Crystal & Symmetry & System & Theory & Remark & Result \\
\hline
copper & Fm-3m, cubic & ordered alloy with rhodium at a site fraction x = 1/16 on the copper sublattice, neutral Cu15Rh cell with Im-3m symmetry, [110] tension, lateral contraction and shears free to relax & r²SCAN & not checked against measurements; earlier instabilities weren't tested & theoretical tensile strength, taken at the first true-stress peak 5.73 GPa; engineering tensile strain at peak stress 7.5 %; Δσ_ideal/σ_ideal(pure host) 5.4 % \\
VSi2 & P6222 & C40 structure, in tension along [2-1-10], other stresses relaxed & PBEsol & the same calculation in r2SCAN missed its lab check & theoretical tensile strength, taken at the first true-stress peak 31.5 GPa \\